Compound	Space group	Functional	Remark	Result
monoclinic Nb3TaCu4O12	No. 5	DFT (PBEsol)	doubtful	direction-averaged hole mass m_h (harmonic mean) 4.582 mₑ
orthorhombic NbSn2ScO6	No. 38	DFT (LDA)	-	direction-averaged hole mass m_h (harmonic mean) 0.526 mₑ
tetragonal Ta2ZnCaN2O4	No. 121	DFT (PBEsol)	-	direction-averaged hole mass m_h (harmonic mean) 0.418 mₑ; frequency of the highest optical mode at Γ in the computed cell 941.6 cm-1
monoclinic cadmium orthostannate	No. 12	DFT (r2SCAN)	-	direction-averaged hole mass m_h (harmonic mean) 1.536 mₑ; relative energy E_rel (reference: Pbam structure) 86.65 meV/atom
Ti2Si5C7	R3m	DFT (r2SCAN)	doubtful	direction-averaged hole mass m_h (harmonic mean) 0.904 mₑ
orthorhombic ZnBa2O3	No. 62	DFT (PBEsol)	-	direction-averaged hole mass m_h (harmonic mean) 1.413 mₑ; modulus of rigidity (Hill average) 38.74 GPa; VRH Young's modulus 99.54 GPa; Poisson's ratio (Hill) 0.285; longitudinal sound velocity v_l (polycrystalline) 4.468 km/s
rhombohedral TiBa3S4O	No. 160	TASK	doubtful	direction-averaged hole mass m_h (harmonic mean) 2.386 mₑ
tetragonal Zn2BeMgO4	No. 121	MS0	-	direction-averaged hole mass m_h (harmonic mean) 0.919 mₑ
rhombohedral PbCdO3	No. 148	DFT (r2SCAN)	doubtful: the gap is so narrow that the bands may be inverted	direction-averaged hole mass m_h (harmonic mean) 1.985 mₑ
Ga2Al3P3As2	R3m	optB88-vdW	-	direction-averaged hole mass m_h (harmonic mean) 0.242 mₑ
tetragonal Lu3O4Br	No. 123	DFT (PBEsol)	doubtful	direction-averaged hole mass m_h (harmonic mean) 1.155 mₑ
trigonal Zn2SeTe	No. 156	DFT (PBEsol)	-	direction-averaged hole mass m_h (harmonic mean) 0.233 mₑ; modulus of rigidity (Hill average) 25.30 GPa; VRH Young's modulus 65.96 GPa; elastic modulus C11 91.36 GPa; elastic modulus C12 41.32 GPa
orthorhombic AuK2As	No. 63	r²SCAN+rVV10	doubtful	direction-averaged hole mass m_h (harmonic mean) 1.569 mₑ
orthorhombic MgSr2Sb2	No. 36	AM05	-	direction-averaged hole mass m_h (harmonic mean) 0.607 mₑ; modulus of rigidity (Hill average) 19.58 GPa; VRH Young's modulus 49.03 GPa; Poisson's ratio (Hill) 0.252; longitudinal sound velocity v_l (polycrystalline) 3.675 km/s
monoclinic Ca4Sr2TeSe5	No. 12	DFT (r2SCAN)	-	direction-averaged hole mass m_h (harmonic mean) 0.482 mₑ; energy of mixing ΔE_mix (reference states: SrCa2Te3 and SrCa2Se3, both in space group P-3m1) 11.80 meV/atom
HgMg4Se2Te3	R3m	DFT (r2SCAN)	-	direction-averaged hole mass m_h (harmonic mean) 0.291 mₑ